First-principles data

| Compound | Case | Theory | Remark | Result |
|---|---|---|---|---|
| amorphous Al3O3N | interstitial Cu, mean over sites | DFT-HSE06 | this method missed its lab check in oxides; a learned potential made the glass | vertical charge transition level above the VBM, charge -1 to 0 1.93 eV; energy separation from the vertical -1 → 0 level up to the conduction band edge 2.65 eV |
| W–O glass (25 at.% W and 75 at.% O) | Mn atom occupying a W site, averaged over sites | DFT-HSE06 | this method missed its lab check; a learned potential made the glass; only 2 of 6 sites gave a value | vertical charge transition level above the VBM, charge -3 to -4 4.43 eV; energy separation from the vertical -3 → -4 level up to the conduction band edge -0.75 eV |